Simulation summary

We ran revTPSS on α-copper indium selenide and found that its compression modulus is 59 GPa. Experimentally, CuInSe2 (I-42d) has a bulk modulus of 62 GPa (chalcopyrite).